First-principles data

- amorphous mixed oxide of indium, gallium and zinc in the atomic proportions 3:1:2, O atom (bonded to 2 In, 1 Ga and 1 Zn; 3.29 Å from the defect) at an O vacancy (charge 0; the missing O was bonded to 2 In and 1 Ga; nearest metals In at 1.7 Å, In at 2.3 Å, Ga at 2.4 Å, Ga at 3.1 Å and Zn at 3.5 Å): r2SCAN (remark: not checked against measurements; a learned potential made the glass; it may ionize in a larger cell; with the core hole its sign may differ) O 1s BE shift (initial state only) vs. mean O BE of the defect-free film 0.57 eV, initial-state ΔBE(O 1s) vs. the same atom without the defect 0.07 eV
- oxygen interstitial close to the amorphous Al$_{2}$O$_{3}$/amorphous InGaZn$_{4}$O$_{7}$ interface, 7.0 Å into the amorphous InGaZn4O7 from interface 2, bonded to 1 In + 3 Zn at charge +2, bonded to 1 Ga + 2 In + 1 Zn at charge -2: r2SCAN (remark: one site in one model; the defect moves or rebonds away from this site; the same calculation in HSE06 missed its lab check) effective Hubbard correlation energy U of the defect at charge 0 0.60 eV
- amorphous mixed oxide of indium, gallium and zinc in the atomic proportions 2:3:1, O atom (bonded to 1 Ga and 3 Zn; 3.22 Å from the defect) at an O vacancy holding one H (charge +1; as H on metal; the missing O was bonded to 1 In, 2 Ga and 1 Zn; nearest metals Ga at 2.0 Å, Ga at 2.2 Å, Zn at 2.2 Å, In at 2.6 Å and Ga at 2.9 Å): HSE06 on r2SCAN geometries (remark: such values missed their lab check; a learned potential made the glass; includes a lasting rearrangement of the glass) ¹⁷O quadrupole coupling C_Q (eQV_zz/h) -1.76 MHz
- molybdenum silicide MoSi$_{2}$ (space group I4/mmm, no. 139), vacancy-mediated Ge diffusion, occupying the Si lattice site, associated with a missing Si atom: optB86b-vdW on r2SCAN geometries (remark: the same calculation in r2SCAN missed its lab check; may not be converged with the cell's size) diffusion activation energy at constant vacancy concentration 0.46 eV